transition-state theory on r²SCAN+rVV10 predicts that the reaction H2O → OH* + H* (dissociative adsorption) on bare InAs(110) (1.57 nm² cell) (remark: this method missed its lab check on barriers) has a lg(r/s⁻¹) per free surface site, gas → TS, 1 Torr, 200 °C of -3.9, a lg(r/s⁻¹) per free surface site, gas → TS, 1 Torr, 300 °C of -2.7, a lg(r/s⁻¹) per free surface site, gas → TS, 1 Torr, 400 °C of -1.9, a log k (base 10, s⁻¹) referenced to the adsorbed state, T = 100 °C of -6.2, a log k (base 10, s⁻¹) referenced to the adsorbed state, T = 200 °C of -2.2 and a log k (base 10, s⁻¹) referenced to the adsorbed state, T = 300 °C of 0.4.

DD-PBE0 on HSE06 geometries predicts that a gallium–lanthanum defect pair (GaAl–LaAl) in alpha-aluminium oxide (q = +2, S = 1, approximate C1 symmetry) has a net spin magnetization summed over all Al sites of -0.03 electrons, a net spin magnetization summed over all Ga sites of -0.01 electrons, a net spin magnetization summed over all La sites of 0.04 electrons and a net spin magnetization summed over all O sites of 2.00 electrons.

HSE06 ΔSCF on r²SCAN+rVV10 geometries gives a surface Si atom (bonded to 3 Si, and to Cl of the adsorbate; 0.2 Å above the adsorbate-free surface's top heavy atom) beside reacted SiMe3Cl (split into C3H9Si (on Si) and Cl (on Si)) on bare silicon (111) in the adatom and rest-atom (2×2) reconstruction (adsorbate coverage of 0.65 per nm²) (remark: its lab check passed, but had no case like this; the real surface's full reconstruction is left out; other products may be lower) a Si 2p3/2 binding energy (referenced to the vacuum level of the adsorbate-free surface, calibrated to one measured line) of 105.16 eV and a binding energy offset of the silicon 2p3/2 photoemission peak from the substrate's own peak of 1.05 eV.

RPBE on r²SCAN geometries predicts that an additional hafnium atom in the amorphous Ni60Nb40 matrix (relaxation started from the biggest holes in the network, averaged over sites) (remark: the same calculation in r2SCAN missed its lab check; a learned potential made the glass; single hops understate the barrier to diffusion) has an activation energy of the lowest-barrier elementary jump of 1.77 eV.

DFT-r2SCAN predicts that an O vacancy near the interface of orthorhombic HfO2(100) on amorphous SiO2 (5.7 Å into the orthorhombic HfO2 from interface 2, at a site bonded to 3 Hf) (remark: one site in one model; a nearby site is lower; a lower state of another sort isn't counted; the same calculation in HSE06 missed its lab check) has an ε(+2/+1) − E_VBM (orthorhombic HfO2) of 2.87 eV.

one-shot HSE06 on r²SCAN+rVV10 orbitals and geometries gives a free-standing (010) film of 6 cation layers cut from polar orthorhombic (Pca21) HfO2 (polar axis c, 2×1 cell, bare, doped with 2 Y for Hf and 1 O vacancy per 53 Å² cell, dopants in the second cation layer at the face with the higher vacuum level before doping) (remark: the same calculation in r2SCAN+rVV10 missed its lab check; includes the doped film's leaving its phase with the dopants in the middle) a segregation energy relative to the middle of the film (negative = favorable) of 0.125 eV per Y.

harmonic transition-state theory on RPBE//rev-vdW-DF2 predicts that the reaction CH3CCH2* → CH2CCH2* + H* on Hf/N-terminated HfN(100) has a lg(k_fwd/s⁻¹) at 200 °C of 2.8, a lg(k_fwd/s⁻¹) at 300 °C of 4.4, a lg(k_fwd/s⁻¹) at 400 °C of 5.5 and a 300 °C reverse rate constant per site at unit coverages, log10(k/s⁻¹) of 2.8.

PBE0-D3(BJ) on r²SCAN+rVV10 geometries gives the reaction Ge-Se + HBr → Ge-Br + H-Se of one molecule with one Ge-Se bond in amorphous-phase GeSe2 (one site chosen for a low-lying TS, d(Ge–Se) = 2.39 Å, ∠Ge–Se–Ge = 103°, 4 Se on the attacked Ge, 2 Ge on the leaving Se) (remark: not checked against measurements; a learned potential made the glass; counted from a lower form of the glass) a ΔE(free molecule + empty glass → pre-reaction complex) of -0.42 eV.

DFT-r2SCAN predicts that an O atom (bonded to 4 In; 3.16 Å from the defect) at an O vacancy holding one H (charge +1; as H on metal; the missing O was bonded to 4 In; nearest metals In at 1.9 Å, In at 2.2 Å, In at 2.2 Å, In at 2.7 Å and In at 3.4 Å) in In2O3 with an amorphous structure (remark: not checked against measurements; a learned potential made the glass; without the cell's charged background, about 0.2 eV higher per unit of positive charge; with the core hole its sign may differ) has an initial-state O 1s core-level shift (CLS) from the mean O binding energy in the defect-free film of 0.28 eV and an initial-state ΔBE(O 1s) vs. the same atom without the defect of -0.07 eV.

DFT-HSE06 gives a fluorine–nitrogen defect pair (FO–NO) in anatase (titania) (charge +1, spin 1/2, about Cs symmetry, nucleus: F with 3 Ti at 2.05 to 2.26 Å, part of the defect, 2.54 Å from the atom with the most spin) (remark: this charge is never the stable one; in a test radical the isotropic part was over 25% off the all-electron value) a smallest-magnitude principal value of the ¹⁹F hyperfine tensor of -1.07 MHz, a ¹⁹F principal hyperfine coupling constant (intermediate in magnitude) of -8.59 MHz, a largest-magnitude principal value of the ¹⁹F hyperfine tensor of -18.0 MHz and a core spin-polarization component of the ¹⁹F isotropic HFCC of -2.87 MHz.

r²SCAN with semicore states predicts that an O atom (bonded to 2 Ga and 1 Zn at 1.80 to 2.06 Å) in amorphous Ga-Zn mixed oxide with a molar Ga-to-Zn ratio of 5:1 (quenched structure 4, no defects) (remark: such values missed their lab check; a learned potential made the glass) has an electric quadrupole coupling constant C_Q of the O-17 nucleus of 4.71 MHz.

r²SCAN+rVV10 predicts that an O vacancy near the interface of a-HfO2 on ML WSe2 (d = 3.2 Å from interface 1 into a-HfO2, local coordination 3 × Hf) (remark: one site in one model; a nearby site is lower; a lower state of another sort isn't counted; the defect moves or rebonds away from this site; a lower structure may be missing; the same calculation in HSE06 missed its lab check) has an effective correlation energy U for defect charge q = +1 of 0.31 eV.

LAK ΔSCF on r²SCAN geometries gives an O atom (neighbours Ga at 1.86 Å (which has 5 O), In at 2.15 Å (6 O), In at 2.15 Å (6 O), In at 2.27 Å (6 O)) in amorphous In-Ga mixed oxide with a molar In-to-Ga ratio of 3:1 (quenched structure 6, no defects) (remark: not checked against measurements; a learned potential made the glass) an O 1s core-level shift (CLS) from the mean O binding energy in the pristine film of 0.16 eV.

DFT-PBEsol gives Ti diffusion along the coincidence interface of Ir(111) with Ti-terminated TiN(111) (matched at 16:13 surface cells, rotated by 13.9°, TiN strained by 0.8% and 0.8%) (remark: the same calculation in r2SCAN missed its lab check; an idealized interface) a relative energy of substitutional Ti, referenced to the most stable Ti state there of 0.00 eV.

r²SCAN+rVV10 gives a loss peak (mostly the bend of OH bonded to Al and In) in the infrared difference spectrum (after less before, reacting groups only, field normal to the surface, 20 cm-1 line width) of the step O-H* + O-AlCl2* → (O)2AlCl* + HCl (earlier: AlCl3 monomer binds at O-H and loses Cl as HCl) on amorphous InGaZnO4 surface model (OH coverage = 6.9 nm⁻²) (simulation cell of 1.2 nm²) (remark: not checked against measurements; one small patch, and a learned potential made the glass; other bonds also changed, which the equation doesn't show; the product may have lower forms) an integrated IR intensity of a single line as high as the loss peak, per cell of 6.1 km/mol.

r²SCAN+rVV10 predicts that Mn on Sc sites at the coincidence-matched interface of bilayer graphene with Al3Sc(111) (substitution on the most compressed Sc site at one solute atom per 0.87 nm², 3:16 surface-cell supercell, twisted 30°, graphene strained by 1.8% and 1.8%) (remark: not checked against measurements; an idealized interface, with no sites tried inside the graphene) has a solute binding energy relative to a substitutional site in bulk Al3Sc, negative if bound of -0.39 eV.